First-principles data

Compound  Symmetry  Functional  Remark  Lowest Γ-point phonon frequency excluding acoustic modes (imaginary reported as negative) [1/cm]
Y3Sc2  C2/c  PBEsol  -  67.05
Cu₂MnSiS₄  I-42m, #121  PBEsol  -  71.68
Zr2Co3Si4  Cmce  PET-OMat-S (machine-learned potential)  -  80.20
MgRuIrGe  F-43m, #216  SevenNet-l3i5 (machine-learned potential)  -  136.6
W₃S₄Te₂  Cm, #8  rVV10  -  81.19
Li₂TlCl₃  Immm, #71  PET-OMat-S (machine-learned potential)  -  28.44
Ti₂Ni₂Ga  P4/mbm, #127  MACE-MPA-0 (machine-learned potential)  -  101.5
strontium orthosilicate  P2₁/m, #11  SevenNet-l3i5 (machine-learned potential)  -  -34.40
Rh₇In₃  C2/m, #12  PET-OMat-S (machine-learned potential)  -  61.24
Sc₃GeN  P4/mbm, #127  PBEsol  -  95.09
Sc₃Ta₂NbC₆  C2/m, #12  PBEsol  -  148.4
AcCuTeO₆  P312, #149  PBEsol  -  99.98
KNaCd₂Sb₂  P-3m1, #164  PET-OMAD-S (machine-learned potential)  -  46.09
Li2ThBr6  P-31m  rVV10  -  42.11
MgCdZnSe₃  P3m1, #156  PBEsol  -  37.80
VWTaC₃  P3m1, #156  PBEsol  -  98.70
AgSn₄Se₅  I4/m, #87  PBEsol  -  31.21
PtBi₂Se  R-3m, #166  SevenNet-0 (machine-learned potential)  doubtful: it relaxed to a cell whose proportions differ from the given one's by over 8%  16.98
Zr2Ta3Ge4  P21/c  PET-OMAD-S (machine-learned potential)  -  81.40
Ni₃AuBi₈  R-3, #148  PBEsol  -  33.90
Ca₆NiSb₂  P-62m, #189  PBEsol  -  73.46
La₃Y₂  R-3m, #166  PET-OMAD-S (machine-learned potential)  -  -38.80
NbNiCuAl  F-43m, #216  PBEsol  -  139.1
LiZrRhPb  F-43m  PET-OMat-S (machine-learned potential)  -  141.6
Fe2HfF8  I-42m  PBEsol  -  56.61
Co₄Pt₅Ni₄  I4/m, #87  EAM (force field)  -  64.90
HfTaN  P4/nmm, #129  PBEsol  -  105.3
MgPtIn  I4mm, #107  MACE-MPA-0 (machine-learned potential)  -  93.75
Ca₄FeO₅  I4/m, #87  PBEsol  -  -69.51
BaIrO₅  P-1, #2  MACE-MPA-0 (machine-learned potential)  -  51.69
Nb₂TiVO₈  Imm2, #44  PBEsol  -  91.46
double perovskite Ca₂CoTeO₆  -  PBEsol  -  98.39